Simulation summary

* TiW3Si2C6 (P31m, trigonal): LDA (remark: doubtful: it includes the strain energy of another functional's geometry) E_f 0.30 eV atom⁻¹
* ordered Mg0.25Zn0.75O (Cmc2_1, orthorhombic): PBEsol E_f -1.78 eV atom⁻¹